optB88-vdW run on rock-salt tantalum monocarbide, neutral point defect C_i, 32-atom cell finished: average DOS within approximately ±0.4 eV of the Fermi level = 0.290 states/eV per atom